First-principles data

Within r2SCAN+rVV10, AlN (wurtzite), Mg content 8.33% and Hf content 8.33% of cation sites ((0001) film, in-plane biaxial strain +2%, a single quasi-random Al₄₀Mg₄Hf₄N₄₈ configuration) is found to have a volume per cation site of 22.27 Å³, an axial ratio c/a of 1.520, a mean internal coordinate u of 0.3940 and a mean in-plane stress (tensile positive) of 7.5 GPa.

atomic Cl on the AlN(0001) surface with its top Al atoms 75% OH-capped and 25% H₂O-capped (coverage of 1.00 nm⁻²) was studied in r2SCAN+rVV10 (remark: the slab has an unscreened polarization field; the surface is metastable, as it has a lower form; a bond of the surface opens), where its shortest interfacial Cl-O bond, adsorbate Cl to substrate O equals 2.35 angstrom and its d_min(H···Cl) for O-H···Cl hydrogen bonds donated by the surface equals 2.17 angstrom.

Within RPBE+D4, S at the coincidence interface of Ir(111) with two sheets of graphene (one solute atom per 0.83 nm², matched at 13:16 surface cells, rotated by 13.9°, graphene strained by -0.5% and -0.5%) (remark: the same calculation in r2SCAN missed its lab check; an idealized interface, with no sites tried inside the graphene) is found to have a change in Griffith work of interfacial separation per solute atom (Rice-Wang, negative if embrittling), solute on the iridium fracture surface of -1.41 eV.

the aqueous reaction with reactants H₂O₂ and Si(SiH₃)₄ and products H₂O and Si(SiH₃)₃(OSiH₃) (pure water as a continuum only, non-dissociated solutes at 1 mol/L) was studied in LC-ωPBE-D3(BJ)/SMD//B3LYP-D4 (remark: checked against only a few measurements), where its Gibbs free energy change for the reaction at 25 °C equals -453.8 kJ mol⁻¹.

Si on Ga's site next to a vacancy of As in zinc-blende GaAs [F-43m] (charge 0, atom: Ga with 3 As at 2.51 to 2.66 Å and 1 Ga at 2.77 Å, 2.0 Å from the defect) was studied in DFT-r2SCAN (remark: the vacancy's electrons may be shared out unevenly), where its ground-state Bader charge of Ga equals 0.48 e and its Ga Bader charge variation ΔQ with respect to the perfect lattice equals -0.19 e.

Within r2SCAN-D4/SMD//B3LYP-D4 with 12 explicit outer waters, the reaction [TiOF(OH)₃]²⁻ + HF ⇌ [TiOF₂(OH)₂]²⁻ + H₂O in aqueous solution (remark: not checked against measurements, and ωB97M-V/SMD's mean absolute error on binding constants is 1.8 log units) is found to have a common logarithm of the reaction equilibrium constant at 25 °C of 7.5.

Nb₃S₄ [P6₃/m] (DFT-r2SCAN optimised crystal structure) was studied in LAK, where its G/A (ballistic) across (0001) equals 0.301 ×10¹⁵ S/m², its G/A (ballistic) across (10-10) equals 0.0900 ×10¹⁵ S/m², its G/A (ballistic) across (11-20) equals 0.0903 ×10¹⁵ S/m² and its G/A (ballistic) across (10-11) equals 0.279 ×10¹⁵ S/m².

Within LAK on r2SCAN geometries, an H atom (neighbours In at 1.80 Å (which has 4 O); nearest O at 2.86 and 2.87 Å) at an O vacancy holding one H (charge +1; as H on metal; the missing O was bonded to 1 In and 2 Ga; nearest metals In at 2.0 Å, Ga at 2.7 Å, Ga at 2.9 Å, Zn at 3.2 Å and Zn at 3.3 Å) in underdense amorphous InGaZnO₄ of density 4.75 g/cm³ (remark: such values missed their lab check, which had only other elements; a learned potential made the glass; includes a lasting rearrangement of the glass) is found to have a quadrupolar coupling C_Q(²H) of 0.051 MHz and a quadrupolar asymmetry of 0.04.